## a free-standing (101) film of 6 cation layers cut from polar orthorhombic (Pca21) HfO2, polar axis c, 1×2 cell, with 1 × (O²⁻ added on the positive face and O²⁻ taken off on the negative face) per 73 Å² cell
one-shot HSE06 on r²SCAN+rVV10 orbitals and geometries results
remark: not checked against measurements; the k-mesh can miss a band edge
electron affinity χ of the positively poled surface, referenced to the bulk conduction band minimum: 1.61 eV
Eea relative to the bulk conduction-band edge (negatively polarised face): 1.34 eV

## antipolar o-ZrO2 (001) film (Pbca, freestanding, 6 cation layers thick), indexed with a = 10.1 Å, b = 5.3 Å, c = 5.1 Å, clean slab biaxially strained by -3%
one-shot HSE06 on r²SCAN+rVV10 orbitals and geometries results
remark: not checked against measurements; the k-mesh can miss a band edge
electron affinity from the bulk CBM, averaged over both surfaces: 2.39 eV

## a free-standing (110) film of 12 cation layers cut from monoclinic (P21/c) Hf0.5Zr0.5O2, Hf and Zr in alternate planes, bare
one-shot HSE06 on r²SCAN+rVV10 orbitals and geometries results
remark: not checked against measurements; the k-mesh can miss a band edge
EA (bulk band edge, higher-vacuum-level surface): 1.45 eV
electron affinity measured from the bulk EC to the lower of the two surface vacuum levels: 1.34 eV

## a free-standing (100) film of 3 cation layers cut from brookite (Pbca) TiO2, indexed on a 9.2 × 5.4 × 5.1 Å cell, bare
one-shot HSE06 on r²SCAN+rVV10 orbitals and geometries results
remark: not checked against measurements; one-shot gaps come out too wide in this compound; the k-mesh can miss a band edge
EA (bulk band edge, higher-vacuum-level surface): 4.66 eV
electron affinity measured from the bulk EC to the lower of the two surface vacuum levels: 4.48 eV